Simulation summary

[Au(C2H4NO2)(OH)(H2O)]⁺ in aqueous solution, square planar, singlet, ligand bound by 1 amine N and 1 carboxyl O; ligand, in any protonation state: glycinate; B3LYP-D4/C-PCM with no outer waters; highest vibrational wavenumber in the harmonic approximation 3748 1/cm
aqueous [Ti(C3H5O3)(OH)(H2O)3]²⁺, distorted octahedral, singlet, ligand bound by 1 alcohol O and 1 carboxyl O, protonated at carboxyl O; ligand, in any protonation state: L-lactate; B3LYP-D4/C-PCM with no outer waters; highest vibrational wavenumber in the harmonic approximation 3799 1/cm
[Cd(H3SiO4)(OH)(H2O)4] in water, distorted octahedral, singlet, ligand bound by 1 O, protonated at O ×3; ligand, in any protonation state: silicate; B3LYP-D4/C-PCM with no outer waters; highest vibrational wavenumber in the harmonic approximation 3830 1/cm
aqueous [Ge(C2H3O2)2(OH)4]²⁻, octahedral, singlet, ligand bound by 2 carboxyl O; ligand, in any protonation state: acetate; B3LYP-D4/C-PCM with no outer waters; highest vibrational wavenumber in the harmonic approximation 3813 1/cm
aqueous [TaO(C2H3O2)(OH)4]²⁻ ion, distorted octahedral, singlet, ligand bound by 1 carboxyl O; ligand, in any protonation state: acetate; B3LYP-D4/C-PCM with no outer waters; highest vibrational wavenumber in the harmonic approximation 3824 1/cm
aqueous [Zr(C4H5NO4)(OH)2(H2O)2], pentagonal bipyramidal, singlet, ligand bound by 1 amine N and 2 carboxyl O; ligand, in any protonation state: iminodiacetate; B3LYP-D4/C-PCM with no outer waters; highest vibrational wavenumber in the harmonic approximation 3832 1/cm
aqueous [VOF3(OH)]²⁻ ion, distorted trigonal bipyramidal, doublet; B3LYP-D4/C-PCM with no outer waters; highest vibrational wavenumber in the harmonic approximation 3788 1/cm
[Pt(NO3)(OH)3(H2O)2] in water, octahedral, singlet, ligand bound by 1 O; ligand, in any protonation state: nitrate; B3LYP-D4/C-PCM with no outer waters; highest vibrational wavenumber in the harmonic approximation 3746 1/cm
[Mo(C2H4NO2)(H2O)4]²⁺ complex in water, octahedral, quartet, ligand bound by 1 amine N and 1 carboxyl O; ligand, in any protonation state: glycinate; B3LYP-D4/C-PCM with no outer waters; highest vibrational wavenumber in the harmonic approximation 3795 1/cm
[Ca(C5H7O2)(OH)(H2O)3] in water, distorted octahedral, singlet, ligand bound by 2 carbonyl O; ligand, in any protonation state: acetylacetonate; B3LYP-D4/C-PCM with no outer waters; highest vibrational wavenumber in the harmonic approximation 3855 1/cm
[Ba(C3H2O4)(H2O)8] in water, tricapped trigonal prismatic, singlet, ligand bound by 1 carboxyl O; ligand, in any protonation state: malonate; B3LYP-D4/C-PCM with no outer waters; highest vibrational wavenumber in the harmonic approximation 3850 1/cm
[Sn(SO4)(OH)(H2O)2]- in aqueous media, distorted seesaw, singlet, ligand bound by 1 sulfuryl O; ligand, in any protonation state: sulfate; B3LYP-D4/C-PCM with no outer waters; highest vibrational wavenumber in the harmonic approximation 3800 1/cm
[Bi(C4H3O6)(H2O)3] in water, roughly octahedral, singlet, ligand bound by 1 alcohol O and 2 carboxyl O, protonated at alcohol O; ligand, in any protonation state: L-tartrate; B3LYP-D4/C-PCM with no outer waters; highest vibrational wavenumber in the harmonic approximation 3832 1/cm
aqueous [Hf(HPO4)2(OH)(H2O)2]⁻, pentagonal bipyramidal, singlet, ligand bound by 4 phosphoryl O, protonated at phosphoryl O ×2; ligand, in any protonation state: phosphate; B3LYP-D4/C-PCM with no outer waters; highest vibrational wavenumber in the harmonic approximation 3841 1/cm
[Ce(C3H2O4)2(H2O)4]- in aqueous media, square antiprismatic, doublet, ligand bound by 4 carboxyl O; ligand, in any protonation state: malonate; B3LYP-D4/C-PCM with no outer waters; highest vibrational wavenumber in the harmonic approximation 3840 1/cm
aqueous [Sn(NH2OH)(OH)(H2O)2]⁺, distorted seesaw, singlet, ligand bound by 1 O on N, protonated at amine N; ligand, in any protonation state: hydroxylamine; B3LYP-D4/C-PCM with no outer waters; highest vibrational wavenumber in the harmonic approximation 3823 1/cm
[Co(C2O4)2(H2O)2]- in aqueous media, octahedral, singlet, ligand bound by 4 carboxyl O; ligand, in any protonation state: oxalate; B3LYP-D4/C-PCM with no outer waters; highest vibrational wavenumber in the harmonic approximation 3786 1/cm
[Sr(HSO4)(H2O)7]⁺ in aqueous solution, square antiprismatic, singlet, ligand bound by 1 sulfuryl O, protonated at sulfuryl O; ligand, in any protonation state: sulfate; B3LYP-D4/C-PCM with no outer waters; highest vibrational wavenumber in the harmonic approximation 3850 1/cm
[Cd(HSO4)(H2O)5]⁺ in aqueous solution, octahedral, singlet, ligand bound by 1 sulfuryl O, protonated at sulfuryl O; ligand, in any protonation state: sulfate; B3LYP-D4/C-PCM with no outer waters; highest vibrational wavenumber in the harmonic approximation 3824 1/cm